Simulation summary

compound & symmetry & method & remark & computed electronic band gap [eV] \\
\hline
Hg2Mn5S6Se & Imm2 & HSE06 & not the ground state & 1.11 \\